Calculated properties

Within r2SCAN+rVV10, a free-standing (111) film of 8 cation layers cut from polar orthorhombic (Pca21) HfO2 (polar axis c, with 1 × (OH⁻ added on the positive face and H⁺ added on the negative face) per 45 Å² cell) (remark: not checked against measurements) is found to have a γ_surf (mean of both faces, relative to the crystal and free H2O at 0 K) of 1.3 J/m^2, an energy measured from the monoclinic (P21/c) bulk and a reservoir of free H2O at 0 K of 269.9 meV per cation, a parent bulk phase energy with the monoclinic (P21/c) bulk set to zero of 44.8 meV per cation and a H2O uptake energy of the bare film, normalised to the number of charge pairs placed on its faces (negative if favourable) of -3.346 eV. an unsupported 6-cation-layer ZrO2 (100) slab cleaved from the antipolar Pbca phase (indexed on a 10.1 × 5.3 × 5.1 Å cell, with 1 NH3 taken up on each face per 27 Å² cell) was studied in r2SCAN on r2SCAN+rVV10 geometries (remark: not checked against measurements), where its γ_surf (mean of both faces, relative to the crystal and free NH3 at 0 K) equals 1.0 J/m^2, its energy measured from the monoclinic (P21/c) bulk and a reservoir of free NH3 at 0 K equals 326.0 meV per cation, its parent bulk phase energy with the monoclinic (P21/c) bulk set to zero equals 39.8 meV per cation and its adsorption energy per NH3 relative to the bare film (negative if favorable) equals -1.420 eV. Within one-shot HSE06 on r2SCAN+rVV10 orbitals and geometries, a substrate-free Hf0.5Zr0.5O2 film 16 cation layers thick, cut parallel to the (112) plane of the tetragonal P42/nmc crystal (indexed on a 3.6 × 3.6 × 5.2 Å cell, Hf and Zr in alternate planes, bare) (remark: not checked against measurements; it may have no barrier to the lower form; only metastable) is found to have a γ_surf (mean of both faces) of 1.5 J/m^2 and an energy with respect to the bulk monoclinic (P21/c) phase of 343.6 meV per cation.